- α-cristobalite SiO₂(101) surface with 4.9 single silanol groups/nm², reaction O-SnMe3* + NH3 → O-SnMe2(NH2)* + CH4 (co-reactant's ligand exchange; following O-H* + SnMe4 → O-SnMe3* + CH4; the grafted Sn is bonded to one O of the surface), 1.63 nm² cell: transition-state theory on r2SCAN+rVV10 (remark: this method missed its lab check on barriers; a higher saddle may lie on the way) log10 of the barrier-crossing rate in s⁻¹ per vacant site from the gas phase at 100 °C and 1 Torr -9.4, log10 of the barrier-crossing rate in s⁻¹ per vacant site from the gas phase at 200 °C and 1 Torr -7.1, log10 of the barrier-crossing rate in s⁻¹ per vacant site from the gas phase at 300 °C and 1 Torr -5.5, log10 of the barrier-crossing rate in s⁻¹ per vacant site from the gas phase at 400 °C and 1 Torr -4.4, log10(k/s⁻¹) from the adsorbed state at 100 °C -7.9, log10(k/s⁻¹) from the adsorbed state at 200 °C -3.8
- 2H-aluminum nitride, vacancy-Sc pair (Vac(N)–Sc(Al)), charge 0, spin 1/2, about Cs symmetry, nucleus: Al with 4 N at 1.87 to 1.90 Å, 5.35 Å from the atom with the most spin, mean of 2 alike: DD-PBE0 on HSE06 geometries e²qQ/h of ²⁷Al 2.06 MHz, atomic spin population (Voronoi partitioning) 0.008 electrons
- an N dangling bond (backed by three Ga) near the interface of HfO2 on GaN(0001), 1.2 Å into the GaN from interface 2, the N face, (000-1), of GaN against HfO2, total charge 0, reaction: N-H → bare N + H on a nearby anion: RPBE (remark: one path at one site in one model; not checked against measurements) barrier for the forward reaction 1.66 eV, activation energy of the reverse reaction 0.27 eV, energy of the final state relative to the initial state 1.40 eV
- one C atom on free-standing graphene with a single C vacancy: RPBE-D3(0) on r2SCAN+rVV10 geometries (remark: barely checked against measurements) lowest-energy-site energy relative to adsorption on the pristine layer -13.85 eV